DFT results

When Sc3Tc (P6_3/mmc) is calculated with r²SCAN+rVV10, the formation energy from the elements is -0.03 eV/atom.
We ran DFT-HSE06 on Al2WO6 (P42/mnm) and found that its formation energy from the elements is -2.66 eV/atom.
We ran r²SCAN+rVV10 on CrPS2Se2 (C2/m) and found that its formation energy from the elements is -0.51 eV/atom.
We ran r²SCANh on Mg2Ge3O8 (C2/m) and found that its formation energy from the elements is -2.20 eV/atom.
When In4NiPr (Cmcm) is calculated with DFT-r2SCAN, the formation energy from the elements is -0.47 eV/atom.
When HfO5Te (C2/c) is calculated with r²SCAN+rVV10, the formation energy from the elements is -2.25 eV/atom.
When ErCrO4 (I41/amd) is calculated with DFT-r2SCAN, the formation energy from the elements is -2.87 eV/atom.
We ran DFT-r2SCAN on HfCuSn (P63mc) and found that its formation energy from the elements is -0.29 eV/atom.
When Al3Sc4Zn (R-3m) is calculated with DFT-r2SCAN, the formation energy from the elements is -0.46 eV/atom.
We ran DFT-r2SCAN on BeGeP2 (I-42d) and found that its formation energy from the elements is -0.34 eV/atom.
When C3O2Zr6 (C2/m) is calculated with DFT-r2SCAN, the formation energy from the elements is -1.69 eV/atom.
When As2Fe2H2O10Zn (P2_1/c) is calculated with r²SCAN+U, the formation energy from the elements is -1.52 eV/atom.